First-principles data

Formula  Space group  Theory  Remark  Result
Al<sub>3</sub>In<sub>4</sub>As<sub>2</sub>Sb<sub>5</sub>  R3m  CAM-B3LYP  -  computed minimum direct band gap 2.372 eV
RbCl<sub>2</sub>F  P4/mmm  BEEF-vdW  doubtful  reciprocal of the direction-averaged inverse hole effective mass 2.860 mₑ